Computed values

Compound; Case; Method; Remark; Result
unsupported 8-cation-layer (011) slab cleaved from ferroelectric o-HfO₂ (Pca21); polar axis c, with 1 × (O²⁻ added on the positive face and O²⁻ taken off on the negative face) per 37 Å² cell; r²SCAN+rVV10; "not checked against measurements; it may have no barrier to the lower form; only metastable"; "effective coordination number (ECoN) of cation layer 1 from the positive polar face 4.3; effective coordination number (ECoN) of cation layer 2 from the positive polar face 6.1; effective coordination number (ECoN) of cation layer 3 from the positive polar face 7.1; effective coordination number (ECoN) of cation layer 4 from the positive polar face 7.1; effective coordination number (ECoN) of cation layer 5 from the positive polar face 7.0; effective coordination number (ECoN) of cation layer 6 from the positive polar face 6.3"
a free-standing (01-12) film of 8 cation layers cut from α (corundum, R-3c) Al2O3; indexed on a 4.8 × 4.8 × 13.0 Å cell, at -2% biaxial strain, bare; r²SCAN+rVV10; not checked against measurements; "effective coordination number (ECN) in cation layer 1 from the surface, top and bottom averaged 4.8; effective coordination number (ECN) in cation layer 2 from the surface, top and bottom averaged 5.9; effective coordination number (ECN) in cation layer 3 from the surface, top and bottom averaged 5.8; effective coordination number (ECN) in cation layer 4 from the surface, top and bottom averaged 5.7"
unsupported 6-cation-layer (001) slab cleaved from ferroelectric o-ZrO₂ (Pca21); polar axis c, with 1 × (3 O replaced by 2 N) on each face per 27 Å² cell, faces named by its polarization as cut; r²SCAN+rVV10; "not checked against measurements; the film left that phase as it relaxed, and what it became depends on the search"; "effective coordination number (ECoN) of cation layer 1 from the positive polar face 5.0; effective coordination number (ECoN) of cation layer 2 from the positive polar face 6.1; effective coordination number (ECoN) of cation layer 3 from the positive polar face 6.7; effective coordination number (ECoN) of cation layer 4 from the positive polar face 6.7; effective coordination number (ECoN) of cation layer 5 from the positive polar face 6.3; effective coordination number (ECoN) of cation layer 6 from the positive polar face 4.9"
a free-standing (101) film of 5 cation layers cut from tetragonal (P42/nmc) Hf0.5Zr0.5O2; indexed on a 3.6 × 3.6 × 5.2 Å cell, Hf and Zr in alternate planes, with 6 H2O taken up on each face per 45 Å² cell; r²SCAN+rVV10; "not checked against measurements; some molecules are loosely bound and turn easily; sensitive to the arrangement of H"; "eff. coordination no., cation layer 1 from the higher-vacuum-level side 6.0; eff. coordination no., cation layer 2 from the higher-vacuum-level side 6.5; eff. coordination no., cation layer 3 from the higher-vacuum-level side 6.6; eff. coordination no., cation layer 4 from the higher-vacuum-level side 6.6; eff. coordination no., cation layer 5 from the higher-vacuum-level side 6.0"
a free-standing (11-20) film of 16 cation layers cut from wurtzite (P63mc) GaN; bare; r²SCAN+rVV10; not checked against measurements; "effective coordination number (ECN) in cation layer 1 from the surface, top and bottom averaged 3.0; effective coordination number (ECN) in cation layer 2 from the surface, top and bottom averaged 4.0; effective coordination number (ECN) in cation layer 3 from the surface, top and bottom averaged 4.0; effective coordination number (ECN) in cation layer 4 from the surface, top and bottom averaged 4.0; effective coordination number (ECN) in cation layer 5 from the surface, top and bottom averaged 4.0; effective coordination number (ECN) in cation layer 6 from the surface, top and bottom averaged 4.0"
4-cation-layer free-standing (001) slab of α-PbO₂-structured GeO₂ (Pbcn); indices defined for lattice constants 4.3, 5.3, 4.8 Å, nothing adsorbed; r²SCAN+rVV10; "not checked against measurements; it may have no barrier to the lower form; only metastable"; "effective coordination number (ECN) in cation layer 1 from the surface, top and bottom averaged 4.0; effective coordination number (ECN) in cation layer 2 from the surface, top and bottom averaged 5.85"